DFT results

Within RPBE//rev-vdW-DF2, SiHF3_ads on iridium (111) (remark: the same calculation in rev-vdW-DF2 missed its lab check) is found to have a ΔE_ads (negative for stable adsorption) of 0.15 eV and a formation energy w.r.t. HF(g) + SiH4(g) + H2(g) of -3.37 eV.
Within DFT-r2SCAN, B on Si's site next to interstitial H in beta-Si3N4 [P63/m] (charge 0, C1 symmetry, local vibrational mode: the 3rd highest of 4, mainly a stretch of N-B) (remark: may lie within the host's longitudinal optical band) is found to have a change in harmonic wavenumber when the defect's boron-11 atom is replaced by boron-10 of 23.6 cm⁻¹ and a harmonic ¹⁴N → ¹⁵N isotope shift for an N atom 1.47 Å from the defect B atom of -8.3 cm⁻¹.
Tricarbonyl(1,3-cyclohexadiene)ruthenium adsorbed on a full inhibitor layer of acetic acid (bound by AcOH + OH* → C2H3O2* + H2O; 3.4 per nm²) on amorphous SiO2 surface bearing 4.1 OH groups per nm² (slab cell with a surface area of 1.45 nm²) was studied in transition-state theory on ωB97M-V//r2SCAN+rVV10 (remark: not checked against measurements; one patch of a glass that a learned potential made; the slab has a lower form; with estimated vibrations), where its Ea(molecular desorption, 250 °C) in the Arrhenius rate law equals 0.69 eV, its log10(k_des/s⁻¹) for molecular desorption at 150 °C equals 9.8, its log10(k_des/s⁻¹) for molecular desorption at 250 °C equals 11.4 and its log10(k_des/s⁻¹) for molecular desorption at 350 °C equals 12.5.
Within rev-vdW-DF2 on r2SCAN+rVV10 geometries, one Fe atom on free-standing monolayer h-BN with a four-atom hole (one N and its three neighbours) (remark: the same calculation in r2SCAN+rVV10 missed its lab check) is found to have a binding strength at the deepest site, measured from the isolated atom (positive if bound) of 6.82 eV, an energy of the transition state for crossing the sheet, with the free atom as zero of -6.79 eV, an energy at the most stable site relative to an adatom on the pristine sheet of -6.53 eV and an energy of the penetration transition state referenced to the adatom on the pristine sheet of -6.50 eV.
gaseous HfCl3(OCH2CF3) (name: trichloro(2,2,2-trifluoroethoxo)hafnium) was studied in ωB97M-V//ωB97X-D3(BJ) (remark: not checked against measurements), where its VIE equals 11.67 eV, its AIE (cation rearranges) equals 10.67 eV, its EA (vertical) equals 0.10 eV, its adiabatic electron affinity equals 0.95 eV and its anion vertical electron detachment energy (VEDE) equals 2.47 eV.
A Ga atom (neighbours O at 1.81, 1.81, 1.92 and 1.93 Å; nearest metal Zn at 2.85 Å; 3.94 Å from the defect) at an O vacancy (charge +1; the missing O was bonded to 2 Ga and 1 Zn; nearest metals Zn at 1.6 Å, Ga at 1.7 Å, Ga at 2.7 Å, Ga at 3.2 Å and Ga at 3.5 Å) in amorphous Ga-Zn-O with Ga:Zn = 2:1 was studied in DFT-r2SCAN (remark: not checked against measurements; a learned potential made the glass; this method's Ga and In couplings were 30 to 70% too small in two measured radicals; the isotropic part lacks core polarization; this form is never the stable one in HSE06), where its ⁶⁹Ga Fermi-contact hyperfine constant equals -10.3 MHz, its smallest-magnitude ⁶⁹Ga A-tensor principal value equals -9.8 MHz, its principal value of A(⁶⁹Ga) with the second-largest magnitude equals -10.4 MHz and its principal ⁶⁹Ga HFCC (largest in magnitude) equals -10.7 MHz.
the dissociation of adsorbed SiH3I into adsorbed SiH3 and I on Mo(111) was studied in r2SCAN+rVV10//rev-vdW-DF2 (remark: the same calculation in rev-vdW-DF2 missed its lab check; it probably has a faster way to split; no saddle, as the path falls straight to the products; a reactant or product has no intact minimum), where its highest energy on the proposed pathway, relative to the vapour-phase reactant equals -2.62 eV.
the gas-phase dissociation GaMe3(OH2) → GaMe2(OH2) + CH3 was studied in CCSD(T)//ωB97X-D3(BJ) (remark: not checked against measurements), where its BDE at 0 K equals 3.36 eV.
Within RPBE ΔSCF on r2SCAN+rVV10 geometries, an O atom (bonded to H and O, and to Ti of the surface) of intact adsorbed H2O2 on clean C54-TiSi2(001) slab (θ = 0.64 nm⁻²) (remark: not checked against measurements; the thin slab distorts; the surface is metastable, as it has a lower form; at best metastable, as a reacted form is lower) is found to have a ΔEB(O 1s) relative to H2O2(g) (O bound to H and O) after adding Φ of the adsorbate-free surface of -4.15 eV.
V_O–2H complex near the interface of a-Al2O3 on a-InGa3Zn2O8 (1.1 angstroms inside the InGa3Zn2O8 (amorphous) from interface 1) was studied in DFT-r2SCAN (remark: one site in one model; shallow levels aren't counted; the passivant doesn't stay bonded at the defect; includes a wider rearrangement of the stack), where its stable charge state q at EF = EV (amorphous InGa3Zn2O8) equals 4 e and its stable charge state at the CBM of amorphous InGa3Zn2O8 equals 2 e.
SiCl3 surface species on an MoSi2(112) slab (tetragonal, Si-terminated) was studied in rev-vdW-DF2 (remark: some starts fell apart, so it may be short-lived), where its adsorbate net charge from Bader charge analysis equals -0.30 e, its adsorption-induced work function shift Δφ for a surface area of 1.24 nm² per adsorbate equals 0.45 eV and its maximum harmonic vibrational wavenumber of the adsorbate equals 539 cm⁻¹.
Within PBEsol ΔSCF on r2SCAN+rVV10 geometries, a C atom (bonded to 2 H, C and Al; C-C 1.52 Å, C-Al 2.03 Å) of intact adsorbed AlEt3 on unpassivated silicon (100) in the p(2×2) tilted-dimer structure (θ = 0.85 nm⁻²) (remark: not checked against measurements; at best metastable, as a reacted form is lower) is found to have a C 1s core-level shift vs. C bonded to 2 H, C and Al in gas-phase Al(C2H5)3 of -1.38 eV.
Within DFT-r2SCAN, wurtzite GaN with Sc on 45.8% of the cation sites (stress-free, one quasi-random Ga26Sc22N48 cell, single domain) (remark: not checked against measurements) is found to have a stiffness matrix element C11 of 269 GPa, a stiffness matrix element C12 of 140 GPa, a stiffness matrix element C13 of 126 GPa, a stiffness matrix element C33 of 186 GPa and a stiffness matrix element C44 of 77 GPa.
Within LAK on r2SCAN geometries, a Zn atom (bonded to 4 O and 1 H; to 4 O without the defect; 2.16 Å from the defect) at an O vacancy holding one H (charge -1; as H on metal; the missing O was bonded to 2 In, 1 Ga and 1 Zn; nearest metals Zn at 1.7 Å, Ga at 1.7 Å, In at 2.0 Å, In at 2.3 Å and Zn at 3.2 Å) in amorphous InGaZnO4 generated with a cooling rate of 3 K/ps (remark: such values missed their lab check; a learned potential made the glass; it may ionize in a larger cell; metals trap two of the electrons, and in HSE06 such forms are almost never as stable as charge +1) is found to have a QCC C_Q for Zn-67 of -19.2 MHz.
Within LAK on r2SCAN geometries, an O atom (neighbours Ga at 1.86 Å (which has 5 O), Ga at 1.88 Å (3 O), In at 2.08 Å (5 O); 3.38 Å from the defect) at an O vacancy holding one H (charge 0; as H on metal; the missing O was bonded to 1 In, 1 Ga and 1 Zn; nearest metals Ga at 1.7 Å, In at 1.8 Å, Zn at 2.1 Å, Ga at 3.5 Å and Zn at 3.6 Å) in a-In–Ga–Zn–O with cation ratio In:Ga:Zn = 1:4:1 (remark: a learned potential made the glass; it may ionize in a larger cell; this form is never the stable one in HSE06) is found to have a local s spin magnetization inside the PAW sphere of 0.005 electrons and an atomic p spin population (PAW sphere) of 0.039 electrons.
amorphous solid Ir35Si65 (quenched from the liquid, stationary atoms) was studied in LDA + Kubo-Greenwood on PBEsol geometries (remark: the same calculation in r2SCAN missed its lab check on glasses; the true value may be far higher, owing to localization; such Si-rich glasses come out far too low; a learned potential made the glass), where its residual electrical resistivity equals 404 uOhm cm.
A Ga atom (neighbours O at 1.87, 1.90, 1.92, 2.01 and 2.02 Å; nearest metal Ga at 2.88 Å; 5.08 Å from the defect) at an O vacancy (charge +1; the missing O was bonded to 1 In, 2 Ga and 1 Zn; nearest metals Ga at 1.8 Å, In at 2.4 Å, Ga at 2.4 Å, Zn at 2.4 Å and Ga at 3.5 Å) in a-In–Ga–Zn–O with cation ratio In:Ga:Zn = 1:2:1 was studied in LAK on r2SCAN geometries (remark: a learned potential made the glass; this form is never the stable one in HSE06), where its local s spin magnetization inside the PAW sphere equals 0.003 electrons, its atomic p spin population (PAW sphere) equals 0.002 electrons and its d-orbital spin population in the atom's PAW sphere equals 0.001 electrons.
vacancy-compensated Lu-doped ZrO2 (monoclinic, P21/c) with 12.5% Lu on cation sites and 3.12% vacancies on O sites (cell and ions relaxed to zero stress, single Zr28Lu4O62 SQS cell) was studied in r2SCAN+rVV10, where its orientationally averaged static dielectric constant, clamped cell equals 18.7, its lowest principal static κ at fixed strain equals 15.9, its intermediate principal static dielectric constant at constant strain equals 19.8 and its largest principal static relative permittivity ε^S equals 20.4.
an isolated pair of neutral Mn and Cs atoms (lowest electronic state found, relative to the separate atoms) was studied in scalar-relativistic PBE0 (remark: not checked against measurements), where its interatomic potential energy U(r) at r = 0.7 Å equals 657.0 eV, its interatomic potential energy U(r) at r = 0.8 Å equals 410.9 eV, its interatomic potential energy U(r) at r = 0.9 Å equals 259.6 eV, its interatomic potential energy U(r) at r = 1 Å equals 163.3 eV, its interatomic potential energy U(r) at r = 1.1 Å equals 106.2 eV and its interatomic potential energy U(r) at r = 1.2 Å equals 71.23 eV.
Within ωB97M-V/C-PCM//B3LYP-D4, the aqueous cleavage of the B-O bond of B(OH)2-OSi(OH)3 (a cluster model of borosilicate glass) by water (helped by NH3) (3 further explicit waters, etchant at 1 mol/L, associative path) (remark: this method missed its lab check) is found to have an effective activation Gibbs energy at 25 °C (maximum rise above the lowest preceding minimum, reactants included) of 46.5 kJ mol⁻¹ and a lg(k/s⁻¹) per bond from Eyring theory at 25 °C and c(etchant) = 1 mol/L of 4.6.
Within r2SCAN+rVV10, cubic rocksalt (B1) GaN with magnesium and niobium substituting 8.33% and 4.17% of the cations, respectively (cell and ions relaxed to zero stress, single Ga42Mg4Nb2N48 SQS cell) is found to have a cell volume per cation of 18.99 Å³.
a pair of neutral S and Bi atoms in vacuum (lowest electronic state located, positive if the negative end points away from Bi) was studied in scalar-relativistic r2SCAN, where its μ(R = 0.7 Å) equals 0.21 D, its μ(R = 0.8 Å) equals 1.43 D, its μ(R = 0.9 Å) equals 1.40 D, its μ(R = 1 Å) equals 0.92 D, its μ(R = 1.1 Å) equals 0.37 D and its μ(R = 1.2 Å) equals -0.10 D.
Within ωB97X-D3(BJ), gaseous Mg(allyl)2⁺ (doublet, cation of: bis(allyl)magnesium) is found to have a zero-point energy of 3.726 eV.
indium phosphide [No. 216] (biaxial tension, εxx = εyy, σzz = 0, z ⊥ (111)) was studied in HSE06 on r2SCAN geometries (remark: not checked against measurements), where its ideal strength under biaxial loading estimated at the strain where the r2SCAN stress–strain curve peaks equals 12.6 GPa.